Calculated properties

silver(I) dicyanamide (Pnma), Bi_Ag, x_Bi = 25% by r2SCAN meta-GGA => mean distance from the doped site to its 2 nearest neighbours 2.405 Å, change in volume per atom 8.783 %
Ti3InN (Pm-3m), Y_Ti, 1 in every 24 substituted by r2SCAN meta-GGA => mean distance from the doped site to its 2 nearest neighbours 2.312 Å, change in volume per atom 2.721 %
LiScTl2F6 (Fm-3m), O_F, 1 in every 18 substituted by HSE06 hybrid DFT => mean distance from the doped site to its 2 nearest neighbours 2.171 Å, change in volume per atom 0.584 %
SiTeI (C2/m), Se_Te, x_Se = 8.33% by r²SCAN+D3(BJ) => mean distance from the doped site to its 2 nearest neighbours 2.327 Å
NiB2O4 (C2/c), Br substituting for O (site 1 of 2), 12.5% Br by r2SCAN meta-GGA (remark: not the ground state) => mean distance from the doped site to its 2 nearest neighbours 2.197 Å, change in volume per atom 38.84 %
In2BSb3 (I-4m2), S_Sb (next to 2 B), 1 in every 15 substituted by r2SCAN meta-GGA (remark: doubtful: a label or description may not fit the structure that was computed) => mean distance from the doped site to its 2 nearest neighbours 2.253 Å
KLaTi2O6 (C2/m), S substituting for O (4-fold site), 1 in 18 by r2SCAN meta-GGA => mean distance from the doped site to its 2 nearest neighbours 2.462 Å, change in volume per atom -0.692 %
Cs2Se2O5 (P1), Sb substituting for Se (6-fold site), 1 in 6 by DFT (PBEsol) => mean distance from the doped site to its 2 nearest neighbours 1.889 Å, change in volume per atom -5.703 %
TiSi3O8 (P3), S_O (site 3 of 4), 1 in every 24 substituted by r2SCAN meta-GGA => mean distance from the doped site to its 2 nearest neighbours 2.210 Å, change in volume per atom -2.473 %
CsAuTe2Se (C2/c), Pd substituting for Au, 1 in 6 by r2SCAN meta-GGA => mean distance from the doped site to its 2 nearest neighbours 2.631 Å, change in volume per atom -0.112 %
CaMnGe2O7 (C2), F substituting for O (site 2 of 4), 1 in 21 by HSE06 hybrid DFT (remark: doubtful: the result may have an error that comes from the set-up or the analysis) => mean distance from the doped site to its 2 nearest neighbours 2.016 Å
cubic double perovskite strontium aluminum niobate, P_O, 1 in every 24 substituted by r2SCAN meta-GGA => mean distance from the doped site to its 2 nearest neighbours 2.257 Å, change in volume per atom 4.697 %
cubic perovskite strontium metasilicate, Se_O, 1 in every 24 substituted by r2SCAN meta-GGA => mean distance from the doped site to its 2 nearest neighbours 2.358 Å, change in volume per atom 11.02 %
BaMnGa3 (P4/mmm), Ge_Ga, 1 in every 18 substituted by r2SCAN meta-GGA => mean distance from the doped site to its 2 nearest neighbours 2.331 Å, change in volume per atom -0.681 %
Ba2YSnO6 (Fm-3m), C_O, x_C = 4.17% by DFT (PBEsol) => mean distance from the doped site to its 2 nearest neighbours 1.273 Å, change in volume per atom 2.446 %
Cs2CdS2 (Ibam), Cl_S, 1 in every 12 substituted by HSE06 hybrid DFT (remark: doubtful: the result may have an error that comes from the set-up or the analysis) => mean distance from the doped site to its 2 nearest neighbours 3.292 Å
barium ruthenium trioxide (P63mc), F_O, x_F = 5.56% by r2SCAN meta-GGA => mean distance from the doped site to its 2 nearest neighbours 2.163 Å
BaTeSe2 (P4mm), Bi_Se, x_Bi = 6.25% by DFT (PBEsol) => mean distance from the doped site to its 2 nearest neighbours 3.108 Å, change in volume per atom 3.051 %
TiV2Sn (P42/mmc), Nb substituting for Ti, 12.5% Nb by r2SCAN meta-GGA (remark: doubtful: the cells may differ in a second way, such as a distortion that only some of them made, so their differences needn't come from the stated change) => mean distance from the doped site to its 2 nearest neighbours 2.403 Å
Sc3Co2Al4 (P-6), Sn_Al (8-fold site), 1 in every 12 substituted by r2SCAN meta-GGA (remark: doubtful: the cells may be in different spin or electronic states, so their differences needn't come from the stated change) => mean distance from the doped site to its 2 nearest neighbours 2.652 Å
La3NiCu3 (P-1), Fe_Cu (next to 2 Cu), 1 in every 12 substituted by r2SCAN meta-GGA (remark: doubtful: the cells may differ in a second way, such as a distortion that only some of them made, so their differences needn't come from the stated change) => mean distance from the doped site to its 2 nearest neighbours 2.400 Å
cubic perovskite barium zirconium oxide, Si_O, x_Si = 8.33% by r2SCAN meta-GGA => mean distance from the doped site to its 2 nearest neighbours 2.628 Å, change in volume per atom 11.00 %
mercuric cyanamide (P21/c), Zn_Hg, x_Zn = 25% by rVV10 (remark: doubtful) => mean distance from the doped site to its 2 nearest neighbours 2.065 Å
Na2AuCoO4 (Amm2), F substituting for O (5-fold site), 1 in 16 by HSE06 hybrid DFT (remark: not the ground state; doubtful: a label or description may not fit the structure that was computed) => mean distance from the doped site to its 2 nearest neighbours 2.171 Å
AsOF (P21), Se_O, x_Se = 25% by rVV10 => mean distance from the doped site to its 2 nearest neighbours 2.475 Å, change in volume per atom 11.73 %
Rb2Sb2SSe3 (P1), Br_Se (site 2 of 3), 1 in every 12 substituted by HSE06 hybrid DFT (remark: doubtful: a label or description may not fit the structure that was computed) => mean distance from the doped site to its 2 nearest neighbours 3.344 Å
Ra2FeTaO6 (Fm-3m), Cl_O, 1 in every 24 substituted by r2SCAN meta-GGA (remark: not the ground state) => mean distance from the doped site to its 2 nearest neighbours 2.461 Å, change in volume per atom 5.187 %
CsLiHgSe2 (Cmme), In_Hg, 1 in every 6 substituted by r2SCAN meta-GGA => mean distance from the doped site to its 2 nearest neighbours 2.559 Å, change in volume per atom 2.323 %
double perovskite LiLa2MoO6, N_O (site 2 of 3), 1 in every 24 substituted by HSE06 hybrid DFT (remark: doubtful: the cell may not be fully relaxed) => mean distance from the doped site to its 2 nearest neighbours 2.013 Å
RbTlS5 (Cm), Cl_S (site 3 of 3), 1 in every 20 substituted by HSE06 hybrid DFT (remark: doubtful: a label or description may not fit the structure that was computed) => mean distance from the doped site to its 2 nearest neighbours 2.738 Å
K2Pb2O3 (I213), Cl_O, 1 in every 12 substituted by r2SCAN meta-GGA => mean distance from the doped site to its 2 nearest neighbours 2.851 Å, change in volume per atom 5.270 %
selenium disulphide (P1), Sb_Se (site 1 of 2), 1 in every 12 substituted by rVV10 => mean distance from the doped site to its 2 nearest neighbours 2.607 Å, change in volume per atom -0.428 %